r²SCAN on r²SCAN+rVV10 geometries gives a freestanding anatase (I41/amd) TiO2 (001) slab with 6 cation layers (in-plane lattice constants optimized, areas taken before relaxation, unpassivated) (remark: not checked against measurements; these methods wrongly put other TiO2 phases below rutile) an energy difference ΔE relative to the bulk tetragonal rutile (P42/mnm) phase of 236.0 meV per cation and a bulk energy of the corresponding polymorph with respect to rutile (P42/mnm) of -42.5 meV per cation.